First-principles data

According to LDA, a (111) slab of Cs2BiF6 in No. 225 (film thickness 10.7 Å) has a theoretical electronic band gap of 0.00 eV. At the r2SCAN level, V_Y⁰ (next to 7 Ga and 1 Zn) in Y3ZnGa2 in No. 164 (36-atom simulation cell) shows an average outward displacement of the defect's nearest neighbors of 0.258 Å and a maximum host-atom displacement of 0.486 Å.